{"formula": "initially bare GaN(10-10), after replacing 2 N by 3 O at 6.1 places per nm²", "case": "0.99 nm² cell", "xc": "r2SCAN+rVV10", "⟨q_Bader⟩ before modification, surface Ga sites taking up 1 added O [e]": 1.64, "mean QTAIM (Bader) atomic charge of surface Ga in the modified surface, 1 added O attached [e]": 1.74, "avg. Ga-N back bond length, surface before modification, intact bonds, surface Ga with 1 added O [Å]": 1.931, "mean bond distance from surface Ga carrying 1 added O to its back-bonded N neighbors, intact bonds, after modification [Å]": 1.941}
{"formula": "clean (100)-oriented TiN surface", "case": "C atom (in CH3; bonded to 3 H, and to Ti of the surface) of the adsorbed product of the step AlMe3 → AlMe2* + Me*, surface concentration Γ = 0.86 nm⁻²", "xc": "r2SCAN+rVV10", "remark": "the program warned about the relaxation's electronic state; the product may have lower forms", "length of the C–H bond [Å]": 1.10, "carbon–titanium bond distance to the surface [Å]": 2.16, "height z (z = 0 at the top heavy atom of the adsorbate-free surface) [Å]": 2.3}
{"formula": "(101) face of α-cristobalite (SiO2) bearing 4.9 single silanols (≡Si–OH) per square nanometre", "case": "reaction O-ZrCl(OH)2* + H2O → O-Zr(OH)3* + HCl (co-reactant's ligand exchange; following O-H* + ZrCl4 → O-ZrCl3* + HCl and then O-ZrCl3* + H2O → O-ZrCl2(OH)* + HCl and then O-ZrCl2(OH)* + H2O → O-ZrCl(OH)2* + HCl; the grafted Zr is bonded to one O and one OH of the surface), computational cell spanning 1.63 nm^2", "xc": "r2SCAN+rVV10", "remark": "this method missed its lab check on barriers; the saddle may be that of another motion", "activation energy from the adsorbed state [eV]": 0.89, "TS energy relative to isolated reactants [eV]": 0.08, "reverse activation barrier Ea,r with respect to the adsorbed products [eV]": 0.09, "largest energy rise from any state to any later state along the reaction coordinate, including product desorption [eV]": 1.20}
{"formula": "AlH(CH3)I on Al/Cu-terminated θ-CuAl2(101)", "xc": "rev-vdW-DF2", "carbon–hydrogen bond length in the adsorbate [Å]": 1.10, "aluminum–hydrogen bond length in the adsorbate [Å]": 1.72, "aluminum–iodine bond length in the adsorbate [Å]": 2.90}
{"formula": "gallium monoarsenide", "case": "B(Ga)–V(Ga) pair, charge 0, spin 3/2, about Cs symmetry, nucleus: As with 3 Ga at 2.45 to 2.46 Å, 4.33 Å from the atom with the most spin", "xc": "HSE06", "remark": "the ground state is unsure; the isotropic part lacks core polarization; in a test radical the isotropic part was over 25% off the all-electron value", "A_iso(⁷⁵As) [MHz]": 112, "axial component T of the As-75 hyperfine tensor (A∥ = a_iso + 2T) [MHz]": 60.6}
{"formula": "a-InGaZnO4 cooled at a rate of 270 × 10¹² K/s", "case": "O atom (bonded to 2 In and 1 Zn; 2.98 Å from the defect) at an O vacancy with one H 3.5 Å away (charge -1; as H on metal; the missing O was bonded to 1 In and 3 Zn; the metals nearest to the vacant site are In at 1.6 Å, In at 1.8 Å, Zn at 2.0 Å, Zn at 3.6 Å and In at 3.9 Å)", "xc": "HSE06 on r2SCAN geometries", "remark": "such values missed their lab check; a learned potential made the glass; metals trap two of the electrons, and in HSE06 such forms are almost never as stable as charge +1; includes a lasting rearrangement of the glass", "¹⁷O quadrupolar coupling constant C_Q [MHz]": 4.24}
{"formula": "gallium zinc oxide (amorphous, 1 Ga per 2 Zn)", "case": "Zn atom (neighbours O at 1.91, 1.98 and 2.08 Å; H at 1.63 Å; nearest metal Zn at 2.73 Å; 1.63 Å from the defect) at interstitial H (charge -1; as H on metal; nearest metals Zn at 1.6 Å, Zn at 1.7 Å, Zn at 2.0 Å, Zn at 2.7 Å and Zn at 3.4 Å)", "xc": "LAK ΔSCF on r2SCAN geometries", "remark": "not checked against measurements; a learned potential made the glass; usually not the lowest form at this charge; without the cell's charged background, about 0.2 eV higher per unit of positive charge", "ΔEB(Zn 2p) with respect to the pristine-film Zn average [eV]": -0.01}
{"formula": "diamond(100)-(2×1) with F on both atoms of every dimer, one each", "case": "etch step (*C)2CF2 + H(g) → (*C)CHF2 + *C• (H• breaking the C-C back bond; once the site has reacted with 1 F2), in-plane supercell area: 1.01 nm2", "xc": "r2SCAN+rVV10", "ΔZPE of activation from the adsorbed state [eV]": 0.06, "ZPE correction to the transition-state energy (vs. separated reactants) [eV]": 0.08, "ΔZPE of adsorption before reaction [eV]": 0.03, "zero-point energy correction to the reaction energy, from separated reactants to product [eV]": 0.30}
{"formula": "aluminium nitride", "case": "Ga(Al)–Zr(Al) pair, charge +1, atom: Zr with 5 N at 2.04 to 2.90 Å, part of the defect", "xc": "PBEsol ΔSCF on r2SCAN geometries", "remark": "such values missed their lab check, which had only other elements", "Zr 3d core-level shift with respect to Zr_Al in the +1 charge state [eV]": -0.05}
{"formula": "m-zirconium(IV) oxide", "case": "Al(Zr)–H(i) pair, charge -1, spin 1/2, about C1 symmetry, nucleus: Zr with 7 O at 2.08 to 2.41 Å, with the most spin", "xc": "DD-PBE0 on HSE06 geometries", "remark": "not checked against measurements; this charge is never the stable one", "⁹¹Zr quadrupole coupling constant CQ [MHz]": -32.7}
{"formula": "indium gallium oxide (amorphous, 1 In per 5 Ga)", "case": "O atom (bonded to 3 Ga at 1.90 to 1.92 Å), defect-free quenched configuration #5", "xc": "r2SCAN with semicore states", "remark": "such values missed their lab check; a learned potential made the glass", "¹⁷O quadrupolar coupling constant C_Q [MHz]": 5.28}
{"formula": "CaTiO3-based perovskite alloy with 1 Bi on the Ca sublattice and 1 Sc on the Ti sublattice per 8 formula units", "case": "single quasirandom configuration, fully relaxed at zero pressure", "xc": "PBEsol", "remark": "not checked against measurements; the perovskite cell's tilts and polarity may come from its cation order", "formation energy relative to 0.875 perovskite CaTiO3 + 0.125 perovskite BiScO3 [meV per formula unit]": 49.2}
{"formula": "wet-etch reaction in which aqueous OH⁻ breaks the Si-Si bond of silicon modeled as a Si(SiH3)F2-SiH3 cluster", "case": "6 extra explicit H2O, [etchant] = 1 M, associative pathway", "xc": "ωB97M-V/C-PCM//B3LYP-D4", "remark": "this method missed its lab check", "G(reactant complex) − G(separated reactants) at 25 °C [kJ/mol]": 19.9, "Gibbs free energy at 25 °C of adduct intermediate Int1 referenced to the infinitely separated reactants [kJ/mol]": -53.4, "Gibbs free energy change at 25 °C from the separated reactants to the second intermediate, with the bond broken and a new group bonded to the central atom [kJ/mol]": -21.3, "Gibbs energy ΔG of transition state 3 (involving 2 hydrogen transfers) at 25 °C referenced to the reactants at infinite separation [kJ/mol]": -15.8, "Gibbs free energy of the product complex relative to the separated reactants at 25 °C [kJ/mol]": -167.3}
{"formula": "gallium zinc oxide (amorphous, 2 Ga per 1 Zn)", "case": "O atom (bonded to 1 Ga and 2 Zn; 3.27 Å from the defect) at an O vacancy (charge 0; the missing O was bonded to 3 Ga; nearest metals Ga at 1.5 Å, Ga at 1.9 Å, Ga at 2.2 Å, Ga at 3.1 Å and Zn at 3.4 Å)", "xc": "HSE06 on r2SCAN geometries", "remark": "such values missed their lab check; a learned potential made the glass; includes a lasting rearrangement of the glass", "¹⁷O quadrupolar coupling constant C_Q [MHz]": 4.57}
{"formula": "amorphous In-Ga-Zn oxide (In:Ga:Zn = 2:3:1)", "case": "O atom (bonded to 2 In and 1 Ga; 1.96 Å from the defect) at interstitial H (charge +1; as a hydroxyl; nearest metals Ga at 2.4 Å, Ga at 2.5 Å, In at 2.7 Å, Ga at 2.9 Å and Ga at 3.0 Å)", "xc": "LAK on r2SCAN geometries", "remark": "such values missed their lab check; a learned potential made the glass", "¹⁷O quadrupolar coupling constant C_Q [MHz]": 4.21}
{"formula": "OH⁻-mediated Si–Ge bond scission in the SiGe model cluster SiH2(GeH3)-GeH3 in water", "case": "2 extra explicit H2O, [etchant] = 1 M, associative pathway", "xc": "ωB97M-V/C-PCM//B3LYP-D4", "remark": "this method missed its lab check; ωB97M-V's barriers for Ge and SiGe are far above those from measured etch rates", "ΔG‡ at 25 °C (maximum rise in G from the reactants or any prior minimum) [kJ/mol]": 34.9, "log10 of the per-bond transition state theory rate in s⁻¹ at 25 °C in 1 M etchant": 6.7}
{"formula": "amorphous In-Ga-Zn-O (In:Ga:Zn = 5:1:6)", "case": "O atom (bonded to 2 In and 2 Zn; 3.53 Å from the defect) at an O vacancy (charge +2; the missing O was bonded to 1 In and 2 Zn; nearest metals In at 2.2 Å, Zn at 2.7 Å, Zn at 2.8 Å, Zn at 2.8 Å and Zn at 3.0 Å)", "xc": "r2SCAN", "remark": "not checked against measurements; a learned potential made the glass; includes a lasting rearrangement of the glass; without the cell's charged background, about 0.2 eV higher per unit of positive charge; with the core hole its sign may differ", "initial-state O 1s core-level binding energy shift relative to the O average in the defect-free film [eV]": 0.35, "initial-state oxygen 1s core-electron binding energy minus that of the same atom without the defect [eV]": 0.31}
{"formula": "freestanding Hf0.5Zr0.5O2 membrane with (001) faces and 6 cation layers, derived from the antipolar orthorhombic Pbca polymorph", "case": "10.0 × 5.2 × 5.1 Å cell setting, Hf/Zr ordered in alternate layers, substitutional NH on 2 O site(s) per 53 Å² of each surface", "xc": "one-shot HSE06 on r2SCAN+rVV10 orbitals and geometries", "remark": "not checked against measurements; the bare film is only metastable; sensitive to the arrangement of H", "ionization potential change ΔI compared with the bare slab (bulk valence band top to vacuum level, both faces averaged) [eV]": -0.19}
{"formula": "the reaction AlH2(acac)* → AlH2* + acac* on Al/Ru-terminated RuAl(110)", "case": "acac: acetylacetonate", "xc": "optB88-vdW//rev-vdW-DF2", "remark": "the same calculation in rev-vdW-DF2 missed its lab check; only an estimate, as no saddle converged", "activation energy from the adsorbed reactant [eV]": 2.45, "ETS − E(gas-phase reactant) [eV]": -1.20}
{"formula": "InGaAs2", "case": "recoiling Ga atom, CuAu-ordered zinc blende structure, bonded to 4 As, 144-atom cell at 0 K, kicked about 3° off [001], 55° from pointing at a bonded neighbour, on a line that passes 1.9 Å from the As atom 4.6 Å ahead", "xc": "r2SCAN molecular dynamics", "remark": "not checked against measurements", "stored energy E_stored of the relaxed displacement damage from a primary knock-on atom of 14.3 eV [eV]": 5.06}
{"formula": "amorphous HfO2 with one added La atom", "case": "Fermi level at the middle of the band gap", "xc": "HSE06 on r2SCAN geometries", "remark": "not checked against measurements; a learned potential made the glass", "energetically favored charge state [e]": 3}
{"formula": "amorphous Ga-Zn oxide (Ga:Zn = 1:1)", "case": "Zn atom (bonded to 4 O at 1.90 to 2.14 Å), defect-free, quenched sample 7", "xc": "r2SCAN with semicore states", "remark": "such values missed their lab check; a learned potential made the glass", "C_Q (e²qQ/h) of ⁶⁷Zn [MHz]": -31.5}
{"formula": "prereaction complex for the ligand exchange ScHBr2(g) + AlH3(g) → ScH2Br(g) + AlH2Br(g)", "case": "spin multiplicity 1", "xc": "PBE0-D3(BJ)//ωB97X-D3(BJ)", "remark": "not checked against measurements", "enthalpy change from the free reactants at 298 K [kJ/mol]": -191.1}
{"formula": "Cl/Si(100)-(2×1) at 1 ML, one Cl on every dimer atom, with 3.4 per nm² of the Cl exchanged for F", "case": "one impact of a neutral 25 eV Ar atom, θi = 0°, b = 1.55 Å from F at +1.5 Å and 1.89 Å from Si at 0 Å relative to the top, T_slab = 0 K, depth positive below the host's top atom and negative above", "xc": "r2SCAN molecular dynamics", "remark": "one trajectory, not a mean", "E_kin of the projectile at 38.6 fs [eV]": 17.83, "E_kin of the projectile at 45.5 fs [eV]": 15.32, "E_kin of the projectile at 65 fs [eV]": 6.05, "E_kin of the projectile at 84.9 fs [eV]": 0.64, "E_kin of the projectile at 251.6 fs [eV]": 0.19, "E_kin of the projectile at 374.5 fs [eV]": 1.17}